DFT results

Calculations on AlMn3Nb2 (space group No. 123) (at the lattice parameters of V2Mn3Al) with BLYP yield a density of states within about 0.2 eV of the Fermi energy of 0.976 states/eV per atom, a spin polarisation in the vicinity of the Fermi level of -61.15 % and a highest spin moment of any atom of 1.000 μ_B. Calculations on InAl5B2N8 (space group P3m1) with DFT-HSE06 yield a theoretical density of 4.042 g cm⁻³, an average nearest-neighbor distance of 1.777 angstrom, an a of 3.030 angstrom, a c-axis lattice parameter of 19.81 angstrom and an average In-site bond length (4 nearest neighbors) of 2.054 angstrom. Calculations on Cu6PtCo (space group No. 187) (at the lattice parameters of CoPtNi6) with DFT-PBEsol yield an elastic stiffness constant C13 of 164.0 GPa, an elastic stiffness constant C33 of 407.0 GPa, an elastic stiffness constant C44 of 58.09 GPa, a highest spin moment of any atom of 1.355 μ_B, a Poisson's ratio νH in the Hill approximation of 0.377 and an isotropic aggregate VP of 5.355 km s⁻¹. Calculations on Nb11Ti (space group No. 65) (-1% uniaxial deformation along [100]) with DFT-HSE06 yield a calculated bandgap energy of 0.00 eV.